DFT results

r²SCANh gives a neutral Te-on-Cd antisite (next to 2 Se and 2 Te) in Cd4ZnSeTe4 (I-4m2) (30-atom cell) a theoretical largest eigenvalue gap in the neighborhood of the Fermi level of 0.854 eV, a theoretical ε(lowest unoccupied) − ε(highest occupied) of 0.854 eV, a net spin magnetisation per cell of 2 μB and a max. atomic spin moment m_s of 0.690 μB.

SCAN+rVV10 gives the C49 ZrSi2(100) surface (d_slab = 5.5 Å) a DOS within ~0.2 eV of E_F of 0.750 states/eV per atom.

HSE06 gives the CoCuAl3(11-20) surface (R3m) (d_slab = 6.8 Å) a magnetization M of 0.36 μB/atom.

HSE06 gives a sheet of WMoS2Te2 (Pm) (1 layer) a CBM depth below vacuum of 3.57 eV.

OFR2 predicts that a Ti_i× center in Ti4N3 (Cmmm) (28-site supercell) has a DOS within ~0.4 eV of E_F of 0.491 states/eV per atom.

r2SCAN predicts that a Va_Au× center in L21 ZrAu2In (32-site supercell) has a mean radial displacement of the defect's first coordination shell (positive outward) of -0.034 Å and a maximum host-atom displacement Δr_max of 0.118 Å.

WC gives the CaMgGe(001) surface (Pnma) (d_slab = 16.6 Å) an ionization potential of 2.54 eV.

PBEsol gives a Cu_Ge center in Ti5Ge3 (P63/mcm) (1 out of 12) a DOS within ~0.4 eV of E_F of 0.770 states/eV per atom.

PBEsol gives the (110) surface of RhCu4Al5 (P4/m) (18.6 Å film) a DOS within ~0.2 eV of E_F of 0.283 states/eV per atom.

PET-OMat-S (machine-learned potential) gives MoGe5N8 (Pmna) (far configuration) a pair interaction energy (negative = attractive) of -0.033 eV.

PBEsol predicts that the FeRhPd(110) surface (P4/nmm) (d_slab = 3.8 Å) has a vacuum work function of 4.93 eV.

LDA predicts that a Ga_Ge center (4-fold site) in Ca2Pd4SnGe3 (C222) (1 out of 9) has a DOS within ~0.4 eV of E_F of 0.471 states/eV per atom.

PBEsol gives a Sc_Al center (4-fold site) in Mg2InAl3O8 (C2/m) (1 out of 6) a substitutional energy of -0.92 eV.

LDA predicts that a neutral Hf-on-Ni antisite in Hf4NiGe (I422) (24-atom cell) has a DOS within ~0.4 eV of E_F of 1.036 states/eV per atom.

SevenNet-0 (machine-learned potential) predicts that Li4Ba4BiSb3 (I4mm) has a G_Hill of 15.52 GPa, a VRH Young's modulus of 40.27 GPa, a maximum phonon frequency at Γ (simulation cell) of 272.9 cm⁻¹, an excess enthalpy over a mechanical mixture of P4/nmm LiBaBi and P4/nmm LiBaSb of 1.571 meV atom⁻¹, a Hill-averaged Poisson ratio of 0.297 and a longitudinal sound velocity v_l (polycrystalline) of 3.259 km s⁻¹.

LDA predicts that an isolated sheet of Y2CBr2 (R-3m) (2-layer-thick film) has a theoretical band gap of 0.79 eV.

SevenNet-l3i5 (machine-learned potential) predicts that the (110) surface of Sc2PtPd (Fm-3m) (6.9 Å film) has a γ_surf of 0.79 J m-2.

r2SCAN gives Cd5S4Se (R-3m) a lattice parameter a of 3.889 Å and a unit cell dimension c of 47.64 Å.

SCAN+rVV10 gives the (001) surface of CaMg4Pd2 (P42/mnm) (4.4 Å film) (remark: doubtful) a DOS within ~0.2 eV of E_F of 0.457 states/eV per atom.

HSE06 predicts that the BaVNiAs2(100) surface (I-4m2) (d_slab = 7.9 Å) has a magnetization M of 0.20 μB/atom.

r²SCAN+SOC predicts that an Ag_i× center in Mg3Y3AuAgCu (P3) (27-site supercell) has a DOS within ~0.4 eV of E_F of 0.662 states/eV per atom.

r²SCAN+D3(BJ) predicts that the LaIr2GaGe(100) surface (P4/nmm) (d_slab = 6.3 Å) (remark: doubtful: it includes the strain energy of another functional's geometry) has a γ_surf of 1.74 J m-2.

LDA predicts that a Pd_Au center in Y2Rh3Au (R-3m) (1 out of 4) (remark: doubtful: it includes the strain energy of another functional's geometry) has a substitutional energy of -0.27 eV.

LDA predicts that a Sn_Ge× center in Sn2GeSi5 (Cmm2) (32-atom cell, chemical potentials of the pure elements) (remark: doubtful: it includes the strain energy of another functional's geometry) has an E_form of 0.18 eV.

r2SCAN gives a Zr_Sr center in Sr3Ta4O12 (Im-3) (1 out of 6) (remark: doubtful) a substitutional energy of 4.48 eV.

PBEsol gives MgHgZn2Se4 (Cm) a cell volume per atom of 24.8 Å3/atom.

PBEsol predicts that a Rb_Cs center in CsFeF4 (Pbcm) (1 out of 4) (remark: not the ground state) has a net spin magnetisation per cell of 20 μB and a max. atomic spin moment m_s of 4.000 μB.

r2SCAN gives Mg5Pd4Sn (P4/mmm) a formation enthalpy of -0.61 eV/atom.

HSE06 gives Ca2CuAu (Cmmm) a DOS within ~0.4 eV of E_F of 0.570 states/eV per atom, a G_Hill of 17.83 GPa, a VRH Young's modulus of 46.63 GPa, a Hill-averaged Poisson ratio of 0.307, a longitudinal sound velocity v_l (polycrystalline) of 3.293 km s⁻¹ and a polycrystalline transverse sound velocity of 1.736 km s⁻¹.

LDA gives the CaPb(110) surface (P4/mmm) (d_slab = 20.1 Å) a DOS within ~0.2 eV of E_F of 0.503 states/eV per atom.

HSE06 predicts that K4CuAgSb2 (C2/m) has a mass density of 3.493 g/cm^3, a mean nearest-neighbour (NN) spacing of 3.081 Å, a lattice parameter a of 8.197 Å, a lattice parameter b of 10.56 Å, a unit cell dimension c of 6.279 Å and a ∠(a, c) of the conventional cell of 91.56 °.

HSE06 gives a Va_N× center (next to 1 Al, 2 Ga and 1 In) in InGa3Al2N6 (P2) (24-atom cell, chemical potentials of the pure elements) (remark: doubtful: it includes the strain energy of another functional's geometry) an E_form of 3.61 eV.